DFT results

## Ba2SrBr4Cl2 in Pm
r²SCAN results
mean atomic volume: 31.2 Å³ per atom

## V3AuN in #221
GGA-PBEsol results
mean atomic volume: 12.1 Å³ per atom